Computed values

At the PBEsol level, a (110) slab of AuCuMgY (around 7 angstroms thick, outermost gold swapped out for lithium) shows an average nearest-neighbor distance ⟨dNN⟩ of 2.768 angstrom, a vertical distance between the top and bottom atoms of 6.907 angstrom and a shortest interatomic distance between a substituted site and the remainder of the film of 2.829 angstrom.
According to HSE06+D3, an isolated sheet of Ag2CdP2S6 in C2/c (2 layers thick) has a cleavage energy of 0.27 J m⁻².
According to r2SCAN+rVV10, a neutral O vacancy (site 2 of 3) in O5Sc6 in C2/m (33-atom simulation cell) has a near-Fermi-level density of states (DOS, window half-width ≈ 0.4 eV) of 0.511 states/eV per atom.
At the vdW-DF2 level, the (001) surface plane of Au5Cu6Zn in Immm (film thickness 17.7 Å) shows a workfunction of 5.13 eV.
At the HSE06 level, CdZr in P4/nmm (remark: doubtful: it includes the strain energy of another functional's geometry) shows a formation energy of -0.13 eV atom⁻¹.
At the HISS level, AgHg2InSe4 in I-42m shows a computed largest Eg near the Fermi energy of 0.694 eV and a computed energy separation between the highest filled and lowest empty states of 0.694 eV.
According to PET-MAD-S 1.6 (machine-learned potential), Nb2Mo7W5 in Pm has a vt (polycrystal) of 2.678 km s⁻¹ and a Debye temperature from elastic constants of 352.2 K.
According to PBEsol, the (110) surface plane of L21 AlCo2Mn (film thickness 8.0 Å) has a magnetic moment per atom of 1.04 Bohr magnetons per atom.
According to HSE06+D3(BJ), P substituting for Se (site 2 of 5) in ordered HfS0.75Se1.25 in Pm (1/10 substitution) (remark: doubtful) has a computed largest Eg near the Fermi energy of 0.942 eV.
According to r2SCAN+D3(BJ), 1T-PdS2 in P-3m1 has an a of 3.556 angstrom, a unit-cell edge length c of 4.766 angstrom, a calculated density of 5.428 g/cc, an average nearest-neighbor distance ⟨dNN⟩ of 2.392 angstrom and an average distance d_avg from S to the 3 nearest atoms of 2.392 angstrom. Experimentally, PdS2 (orthorhombic, Pbca) has a density of 4.71 g/cm³.
According to HSE03+SOC, a neutral Na-on-Ag antisite in ordered Na2AgP0.5Sb0.5 in Amm2 (32-atom simulation cell) has a computed largest Eg near the Fermi energy of 0.765 eV and a computed energy separation between the highest filled and lowest empty states of 0.765 eV.
At the PBEsol level, FeP in C2/m shows a near-Fermi-level density of states (DOS, window half-width ≈ 0.4 eV) of 0.641 states/eV per atom, a Hill shear modulus of 87.07 GPa, a Hill-averaged Young's modulus of 230.8 GPa, a Poisson's ratio (Hill) of 0.325, a polycrystalline longitudinal sound velocity of 7.207 km s⁻¹ and a vt (polycrystal) of 3.667 km s⁻¹.
According to r2SCAN, the (010) surface plane of S3Sc2 in C2/c (film thickness 10.8 Å) has a surface energy of 0.51 J m⁻².
At the vdW-DF-cx level, L12 Rh3Ti shows a near-Fermi-level density of states (DOS, window half-width ≈ 0.4 eV) of 0.905 states/eV per atom.
According to HSE06, ordered InAs0.4Sb0.6 in R-3m has a computed E_gap of 0.00 eV. Experimentally, InAs0.4Sb0.6 (alloy, F-43m) has an optical gap of 0.1 eV (298 K, approximate composition of gap minimum; may be raised by Moss-Burstein shift, optical absorption).
According to PBEsol, In substituting for Al in Al2Co2Si in P-3m1 (1/12 substitution) has a near-Fermi-level density of states (DOS, window half-width ≈ 0.4 eV) of 0.591 states/eV per atom.